r²SCAN run on orthorhombic BaLaMnS₄ (#63) finished: states at the Fermi level = 0.13 per eV per atom
r²SCAN run on tetragonal Y₂Zn₇In (#115) finished: formation energy = -0.37 eV/atom